Computed values

HfNbIr6 (P4/mmm) / r2SCAN meta-GGA / ε″ (interband, 3 eV): 29 / ε″ (interband, 5 eV): 13
Cu$_5$Pd (C2/m, #12) / r2SCAN meta-GGA / ε″ (interband, 0.5 eV): 36 / ε″ (interband, 0.75 eV): 31 / ε″ (interband, 1 eV): 15 / ε″ (interband, 1.25 eV): 12 / ε″ (interband, 1.5 eV): 14 / ε″ (interband, 2 eV): 13
cubic WNaO$_3$ / r2SCAN+U / ε″ (interband, 3 eV): 0.06 / ε″ (interband, 5 eV): 5.8
RhTbGe$_2$ (Immm, #71) / r2SCAN meta-GGA / ε″ (interband, 0.5 eV): 46 / ε″ (interband, 0.75 eV): 31 / ε″ (interband, 1 eV): 26 / ε″ (interband, 1.25 eV): 21 / ε″ (interband, 1.5 eV): 19 / ε″ (interband, 2 eV): 16
Ba2Au3Ge (Pmm2) / r2SCAN meta-GGA / ε″ (interband, 3 eV): 5.0 / ε″ (interband, 5 eV): 7.0
In$_2$Pd$_5$Ca (I4/mmm, #139) / r2SCAN meta-GGA / ε″ (interband, 3 eV): 8.1 / ε″ (interband, 5 eV): 6.4
Ni$_4$CaGe$_2$ (P4$_2$/mnm, #136) / r2SCAN meta-GGA / ε″ (interband, 0.5 eV): 67 / ε″ (interband, 0.75 eV): 42 / ε″ (interband, 1 eV): 35 / ε″ (interband, 1.25 eV): 38 / ε″ (interband, 1.5 eV): 29 / ε″ (interband, 2 eV): 16
K3AuI (P21/m) / r2SCAN+rVV10 / ε″ (interband, 0.5 eV): 13 / ε″ (interband, 0.75 eV): 11 / ε″ (interband, 1 eV): 4.0 / ε″ (interband, 1.25 eV): 4.0 / ε″ (interband, 1.5 eV): 1.8 / ε″ (interband, 2 eV): 3.7
Sr2Pd2Si (Fdd2) / r2SCAN meta-GGA / ε″ (interband, 3 eV): 7.4 / ε″ (interband, 5 eV): 5.2
SnY$_6$Sb$_2$Te$_3$ (C2/m, #12) / r2SCAN+rVV10 / ε″ (interband, 0.5 eV): 1.5 / ε″ (interband, 0.75 eV): 0.83 / ε″ (interband, 1 eV): 2.2 / ε″ (interband, 1.25 eV): 4.4 / ε″ (interband, 1.5 eV): 5.6 / ε″ (interband, 2 eV): 8.2
Rh$_3$Ca$_2$P$_3$ (Immm, #71) / r2SCAN meta-GGA / ε″ (interband, 3 eV): 9.6 / ε″ (interband, 5 eV): 5.6
Ti$_4$PdS$_8$ (C2/m, #12) / r2SCAN meta-GGA / ε″ (interband, 3 eV): 7.6 / ε″ (interband, 5 eV): 8.4
Pt$_5$YSi$_2$ (Immm, #71) / r2SCAN meta-GGA / ε″ (interband, 0.5 eV): 39 / ε″ (interband, 0.75 eV): 34 / ε″ (interband, 1 eV): 35 / ε″ (interband, 1.25 eV): 33 / ε″ (interband, 1.5 eV): 27 / ε″ (interband, 2 eV): 21
Ba2Zn4Sn3Bi (P-4m2) / r2SCAN meta-GGA / ε″ (interband, 0.5 eV): 37 / ε″ (interband, 0.75 eV): 25 / ε″ (interband, 1 eV): 14 / ε″ (interband, 1.25 eV): 11 / ε″ (interband, 1.5 eV): 15 / ε″ (interband, 2 eV): 25
Y2MgZn6 (P-3m1) / r2SCAN meta-GGA / ε″ (interband, 3 eV): 10 / ε″ (interband, 5 eV): 6.0
In$_2$Ni$_2$Mg (P2$_1$/m, #11) / r2SCAN meta-GGA / ε″ (interband, 0.5 eV): 50 / ε″ (interband, 0.75 eV): 30 / ε″ (interband, 1 eV): 22 / ε″ (interband, 1.25 eV): 16 / ε″ (interband, 1.5 eV): 13 / ε″ (interband, 2 eV): 12
Pd$_9$TaMg$_2$ (P4/mmm, #123) / r2SCAN meta-GGA / ε″ (interband, 0.5 eV): 39 / ε″ (interband, 0.75 eV): 33 / ε″ (interband, 1 eV): 25 / ε″ (interband, 1.25 eV): 21 / ε″ (interband, 1.5 eV): 27 / ε″ (interband, 2 eV): 37
InZnBa (P6$_3$/mmc, #194) / r2SCAN meta-GGA / ε″ (interband, 0.5 eV): 50 / ε″ (interband, 0.75 eV): 55 / ε″ (interband, 1 eV): 32 / ε″ (interband, 1.25 eV): 27 / ε″ (interband, 1.5 eV): 25 / ε″ (interband, 2 eV): 8.8
RuCo$_4$Mn$_5$ (P4/mmm, #123) / r2SCAN meta-GGA / ε″ (interband, 3 eV): 24 / ε″ (interband, 5 eV): 7.1
Pt$_9$Ca$_3$B$_2$As (P$\bar{3}$m1, #164) / r2SCAN meta-GGA / ε″ (interband, 3 eV): 9.2 / ε″ (interband, 5 eV): 5.4
Co$_3$ScGeC (P6/mmm, #191) / r2SCAN meta-GGA / ε″ (interband, 0.5 eV): 35 / ε″ (interband, 0.75 eV): 46 / ε″ (interband, 1 eV): 33 / ε″ (interband, 1.25 eV): 22 / ε″ (interband, 1.5 eV): 28 / ε″ (interband, 2 eV): 23
Mg$_2$SrBaGe$_2$ (P4mm, #99) / r2SCAN meta-GGA / ε″ (interband, 0.5 eV): 3.5 / ε″ (interband, 0.75 eV): 3.1 / ε″ (interband, 1 eV): 3.9 / ε″ (interband, 1.25 eV): 4.5 / ε″ (interband, 1.5 eV): 6.3 / ε″ (interband, 2 eV): 16
SrRh3C (Pm-3m) / r2SCAN meta-GGA / ε″ (interband, 0.5 eV): 17 / ε″ (interband, 0.75 eV): 14 / ε″ (interband, 1 eV): 14 / ε″ (interband, 1.25 eV): 23 / ε″ (interband, 1.5 eV): 28 / ε″ (interband, 2 eV): 28
Zr$_6$GeAs$_3$P$_2$ (C2/m, #12) / r2SCAN meta-GGA / ε″ (interband, 0.5 eV): 84 / ε″ (interband, 0.75 eV): 26 / ε″ (interband, 1 eV): 20 / ε″ (interband, 1.25 eV): 23 / ε″ (interband, 1.5 eV): 19 / ε″ (interband, 2 eV): 15